Calculated properties

When a neutral N monovacancy (VN) (site 1 of 3) in Zr<sub>7</sub>C<sub>2</sub>N<sub>5</sub> in P-1, triclinic (28 atoms/cell) is calculated with optB88-vdW, the DOS within ~0.4 eV of E<sub>F</sub> is 0.303 states/eV per atom.
When a neutral As-on-Ti antisite (AsTi) in ZrTiAs<sub>2</sub>Te<sub>2</sub> in Imm2, orthorhombic (30 atoms/cell) is calculated with HSE06, the DOS within ~0.4 eV of E<sub>F</sub> is 0.241 states/eV per atom.
We ran BEEF-vdW on Pd substituting for Cu (PdCu) in Hf<sub>3</sub>Co<sub>2</sub>Cu in P4/mmm, tetragonal (on 1 of 4 sublattice sites) and found that its DOS within ~0.4 eV of E<sub>F</sub> is 0.908 states/eV per atom, its spin polarisation in the vicinity of the Fermi level is 2.31 %, its net μ<sub>spin</sub> per cell is 5.4 μ_B and its maximum site-projected spin moment is 0.948 μ_B.
We ran r2SCAN+SOC on Sr<sub>2</sub>Pd<sub>4</sub>P<sub>3</sub>Sb in P-4m2, tetragonal and found that its DOS within ~0.4 eV of E<sub>F</sub> is 0.463 states/eV per atom.
When K substituting for Sr (KSr) in SrMg<sub>5</sub> in P4/mmm, tetragonal (on 1 of 9 sublattice sites) is calculated with r²SCAN (remark: doubtful), the DOS within ~0.4 eV of E<sub>F</sub> is 0.436 states/eV per atom.
We ran GGA-PBEsol on ordered In<sub>3</sub>Se<sub>0.75</sub>S<sub>0.25</sub> in R-3m, rhombohedral and found that its DOS within ~0.4 eV of E<sub>F</sub> is 0.383 states/eV per atom, its maximum phonon frequency at Γ (simulation cell) is 160.0 cm-1 and its mixing enthalpy with respect to R-3m In<sub>3</sub>Se and R-3m In<sub>3</sub>S is 2.814 meV atom⁻¹.
When a neutral Se monovacancy (VSe) (site 6 of 8) in TaSn<sub>2</sub>PtSe<sub>8</sub> in Pm, monoclinic (36 atoms/cell) is calculated with HSE06+D3(BJ), the DOS within ~0.4 eV of E<sub>F</sub> is 0.161 states/eV per atom.
When YPt<sub>5</sub>As in P4/mmm, tetragonal is calculated with HSE06, the DOS within ~0.4 eV of E<sub>F</sub> is 0.186 states/eV per atom.